First-principles data

Formula & Space group & Theory & net spin moment [Bohr magnetons per atom] \\
\hline
zinc nickel chromium oxide Zn7Ni8CrO16 & C2/m & r²SCAN+U & 0.00 \\
calcium zirconium oxide Ca2Zr7O16 & R-3 & r2SCAN & 0.00 \\